Calculated properties

Within PET-MAD-S 1.6 (machine-learned potential), WS<sub>3</sub> (space group P6/mmm, hexagonal) is found to have a mean atomic volume of 27 Å3/atom.